DFT results

hybrid DFT (HSE06) gives Y2TeO6 in I-42m (remark: doubtful: two programs disagree under PBEsol) a hole mass (harmonic mean over directions) of 1.608 m_e.
DFT (r2SCAN) gives Zn3In2Se6 in R3 a hole mass (harmonic mean over directions) of 0.391 m_e.
DFT-PBEsol predicts that ordered Al0.5Ga0.5N in P-3m1 has a hole mass (harmonic mean over directions) of 0.772 m_e and a median energy of the optical transitions of 7.782 eV.
DFT (r2SCAN) predicts that MnGe4Se5 in I4 (remark: not the ground state) has a hole mass (harmonic mean over directions) of 0.215 m_e, an elastic constant C11 of 107.3 GPa, an elastic constant C12 of 9.02 GPa, an elastic constant C13 of -2.91 GPa, an elastic constant C33 of 72.58 GPa and an elastic constant C44 of -308.1 GPa.
optPBE-vdW predicts that C10HgMn2O10 in P-1 (under 4.5 GPa pressure) has a hole mass (harmonic mean over directions) of 3.108 m_e.
PBEsol+U+SOC gives hexalithium uranate (Li6UO6) in R-3m (under biaxial strain of +1% in the (0001) plane) a hole mass (harmonic mean over directions) of 2.479 m_e, an energy relative to the unstrained cell of 1.271 meV/atom and a mean in-plane stress, positive in tension of 1.789 GPa.
r2SCAN+rVV10 predicts that HgB2C8N8 in P-3m1 (under 0.5 GPa pressure) (remark: doubtful) has a hole mass (harmonic mean over directions) of 3.764 m_e.
DFT (r2SCAN) gives SrMgO4 in C2 (under biaxial strain of +1.5% in the (100) plane) a hole mass (harmonic mean over directions) of 1.808 m_e, a median energy of the optical transitions of 10.06 eV, an energy relative to the unstrained cell of 2.917 meV/atom and a mean in-plane stress, positive in tension of 2.840 GPa.
r2SCAN+D3(BJ) gives C24H20Si in P-421c (+1% biaxial strain in the (110) plane) (remark: doubtful: the cell isn't fully relaxed) a hole mass (harmonic mean over directions) of 2.704 m_e, an energy relative to the unstrained cell of 0.120 meV/atom and a mean in-plane stress, positive in tension of 0.226 GPa.
r2SCAN+D3(BJ) predicts that ordered Ga0.5Al0.5Se in P-6m2 (under biaxial strain of -1% in the (0001) plane) has a hole mass (harmonic mean over directions) of 0.416 m_e, a median energy of the optical transitions of 5.489 eV, an energy relative to the unstrained cell of 2.084 meV/atom and a mean in-plane stress, positive in tension of -1.306 GPa.
PBEsol+D3 predicts that NaClF6 in R-3 has a hole mass (harmonic mean over directions) of 2.203 m_e.
HSE06+D3 gives C4H12CuN2O4 in P21/c (remark: doubtful) a hole mass (harmonic mean over directions) of 4.518 m_e.
DFT-PBEsol predicts that Y2NiZnO6 in C2/m (remark: doubtful) has a hole mass (harmonic mean over directions) of 3.171 m_e.
TASK predicts that TlInF6 in R-3 (fixed TlGaF6 cell) (remark: doubtful) has a hole mass (harmonic mean over directions) of 1.963 m_e.
HISS predicts that C10H6Ga2F4N4 in C2/m (uniaxial ε_[001] = +3%, ε_⊥ = 0) (remark: doubtful) has a hole mass (harmonic mean over directions) of 2.937 m_e.
rVV10 gives CH3N3O2S in P-1 (remark: doubtful) a hole mass (harmonic mean over directions) of 4.419 m_e.
r2SCAN+D4+SOC gives C6Br6 in P21/c a hole mass (harmonic mean over directions) of 2.335 m_e.
r2SCAN+D3(BJ) predicts that bromine pentafluoride (BrF5) in Cmc21 (remark: doubtful: two programs disagree under rev-vdW-DF2) has a hole mass (harmonic mean over directions) of 1.862 m_e.
DFT (r2SCAN) predicts that ordered Mg2SnS1.5Te1.5 in P3m1 (remark: doubtful: the gap is so narrow that the bands may be inverted) has a hole mass (harmonic mean over directions) of 0.507 m_e.
WC predicts that Li2PbGeS3Se in Cmm2 (Cm-type order, 44% pairs of dissimilar atoms) has a hole mass (harmonic mean over directions) of 0.997 m_e.
DFT (r2SCAN) gives orthorhombic BeSiN2 in Pna21 (-0.75% biaxial strain in the (001) plane) a hole mass (harmonic mean over directions) of 0.825 m_e, an energy relative to the unstrained cell of 1.980 meV/atom and a mean in-plane stress, positive in tension of -4.701 GPa.
SCAN gives ordered GaSe0.75S0.25 in Cm (shear strain of +0.75% between the [010] and [100] directions) a hole mass (harmonic mean over directions) of 0.347 m_e.
vdW-DF-cx gives C7H9N in Fdd2 (remark: doubtful) a hole mass (harmonic mean over directions) of 3.903 m_e.
DFT (r2SCAN) gives Ag2HfS2Se in C2/m (remark: doubtful) a hole mass (harmonic mean over directions) of 0.609 m_e.
DFT-PBEsol gives Li2MnSnS4 in Pc a hole mass (harmonic mean over directions) of 0.845 m_e and a largest spin moment on one atom of 4.046 μB.
DFT-PBEsol gives ordered Ga0.375Al0.625P0.125As0.875 in R3m (under 1.5 GPa pressure) a hole mass (harmonic mean over directions) of 0.216 m_e.
DFT-PBEsol gives ordered Mg0.25Cd0.75Te in I-42m (under biaxial strain of +0.75% in the (110) plane) a hole mass (harmonic mean over directions) of 0.220 m_e, an energy relative to the unstrained cell of 0.635 meV/atom and a mean in-plane stress, positive in tension of 0.470 GPa.
HISS gives C2H5N3O3 in Cc (under 1 GPa pressure) (remark: doubtful) a hole mass (harmonic mean over directions) of 3.279 m_e.
r2SCAN+D3(BJ) gives C28H30O2S2 in P-1 (under 1.5 GPa pressure) a hole mass (harmonic mean over directions) of 1.738 m_e.
hybrid DFT (HSE06) predicts that FrKMnF5 in Pmmm has a hole mass (harmonic mean over directions) of 2.600 m_e and a largest spin moment on one atom of 3.462 μB.
DFT-PBEsol gives Ti3SnO8 in P2 (uniaxial ε_[100] = +1.5%, ε_⊥ = 0) a hole mass (harmonic mean over directions) of 2.177 m_e, an energy relative to the unstrained cell of 1.937 meV/atom and a uniaxial stress, positive in tension of 4.436 GPa.
DFT (r2SCAN) predicts that K3AsP2 in C2/c (remark: doubtful) has a hole mass (harmonic mean over directions) of 2.232 m_e.